Computed values

A Fe–Li defect pair (Fe_Ga–Li_i) in hexagonal GaN (charge 0, spin 2, about Cs symmetry) was studied in hybrid DFT (HSE06), where its net unpaired spin on all iron atoms combined equals 3.63 electrons, its net unpaired spin on all gallium atoms combined equals 0.07 electrons, its net unpaired spin on all lithium atoms combined equals 0.00 electrons and its net unpaired spin on all nitrogen atoms combined equals 0.30 electrons.